We ran DFT-r2SCAN on In1 Sc2 Ti1 (space group Cmcm) and found that its nearest neighbours (Sc–In) is 2.99 Å and its nearest neighbours (Sc–Ti) is 3.02 Å. When Bi1 Pm1 Rb2 S4 (space group P2/m) is calculated with r2SCAN+rVV10, the nearest neighbours (Pm–S) is 2.84 Å, the nearest neighbours (Bi–S) is 2.85 Å and the nearest neighbours (Rb–S) is 3.30 Å. We ran DFT-r2SCAN on B2 O4 Yb1 (space group Pbcn) and found that its nearest neighbours (B–O) is 1.33 Å and its nearest neighbours (Yb–O) is 2.36 Å. We ran DFT-r2SCAN on K2Ge4O7 (space group P-3m1) and found that its nearest neighbours (Ge–O) is 1.73 Å and its nearest neighbours (K–O) is 2.85 Å. When SrY4Ag5 (space group P4/mmm) is calculated with DFT-r2SCAN, the nearest neighbours (Y–Ag) is 3.06 Å and the nearest neighbours (Sr–Ag) is 3.40 Å. When Co1 Pt1 Rh14 (space group Amm2) is calculated with DFT-r2SCAN, the nearest neighbours (Co–Rh) is 2.66 Å, the nearest neighbours (Rh–Rh) is 2.66 Å and the nearest neighbours (Rh–Pt) is 2.68 Å. When Co1 Cu1 Hf1 In1 (space group F-43m) is calculated with DFT-r2SCAN, the nearest neighbours (Co–In) is 2.74 Å, the nearest neighbours (Hf–Co) is 2.74 Å and the nearest neighbours (Hf–Cu) is 2.74 Å. When C1 Fe2 Sn2 Y2 (space group C2/m) is calculated with DFT-r2SCAN, the nearest neighbours (Fe–C) is 1.90 Å, the nearest neighbours (Y–C) is 2.56 Å and the nearest neighbours (Fe–Sn) is 2.64 Å. When In1 Sn2 V2 (space group Cmce) is calculated with DFT-r2SCAN, the nearest neighbours (V–Sn) is 2.72 Å and the nearest neighbours (V–In) is 2.84 Å. When Hf1 Nb2 Ta4 (space group Ama2) is calculated with DFT-r2SCAN, the nearest neighbours (Nb–Nb) is 2.54 Å, the nearest neighbours (Ta–Ta) is 2.78 Å and the nearest neighbours (Hf–Nb) is 2.80 Å. We ran DFT-r2SCAN on Al4 Cu7 Zn1 (space group P-1) and found that its nearest neighbours (Cu–Al) is 2.49 Å, its nearest neighbours (Cu–Cu) is 2.50 Å and its nearest neighbours (Cu–Zn) is 2.54 Å. When Ca3 Pd2 Si2 (space group Pbcm) is calculated with DFT-r2SCAN, the nearest neighbours (Pd–Si) is 2.51 Å, the nearest neighbours (Ca–Si) is 2.98 Å and the nearest neighbours (Ca–Pd) is 3.00 Å.